Simulation summary

the gas-phase dissociative ionization e⁻ + BCl2(NHMe) → BCl2⁺ + NHMe + 2 e⁻ was studied in B2GP-PLYP-D3(BJ)//ωB97X-D3(BJ) (remark: not checked against measurements), where its thermochemical threshold at 0 K equals 12.87 eV.
Within ωB97M-V//ωB97X-D3(BJ), the gas-phase dissociative ionization e⁻ + Si(nBu)F3 → Si(nBu)F2 + F⁺ + 2 e⁻ (remark: not checked against measurements) is found to have a thermochemical threshold at 0 K of 24.50 eV.
the gas-phase dissociative ionization e⁻ + SiCl2(AsH3) → SiCl2 + AsH3⁺ + 2 e⁻ was studied in B2GP-PLYP-D3(BJ)//ωB97X-D3(BJ) (remark: not checked against measurements), where its thermochemical threshold at 0 K equals 9.91 eV.
the gas-phase dissociative electron attachment e⁻ + PhPO3H2 → C6H6O2P (SMILES O=[P](O)c1ccccc1) + OH⁻ (parent molecule: phenylphosphonic acid) was studied in B2GP-PLYP-D3(BJ)//ωB97X-D3(BJ) (remark: not checked against measurements), where its thermochemical threshold at 0 K equals 3.24 eV.
Within B2GP-PLYP-D3(BJ)//ωB97X-D3(BJ), the gas-phase DEA channel Hf(NH2)2 + e⁻ → Hf(NH2) + NH2⁻ (remark: not checked against measurements; the spin-orbit correction may lower a closed shell slightly too much) is found to have a thermochemical threshold at 0 K of 3.83 eV.
Within B2GP-PLYP-D3(BJ)//ωB97X-D3(BJ), the Se(NH2) + H⁺ + 2e⁻ channel in the electron ionization of gas-phase SeH(NH2) (remark: not checked against measurements) is found to have a thermochemical threshold at 0 K of 16.27 eV.
the gas-phase dissociative ionization e⁻ + nacnac → CH3NC(CH3)CHC(CH3)NCH2⁺ + H + 2 e⁻ (parent molecule: the neutral radical of the N,N'-dimethyl-2,4-pentanediiminato ligand) was studied in r²SCAN-D4//ωB97X-D3(BJ) (remark: not checked against measurements), where its thermochemical threshold at 0 K equals 9.41 eV.
the gas-phase dissociative ionization e⁻ + AlMe2F → AlMe2⁺ + F + 2 e⁻ was studied in r²SCAN-D4//ωB97X-D3(BJ) (remark: not checked against measurements), where its thermochemical threshold at 0 K equals 13.05 eV.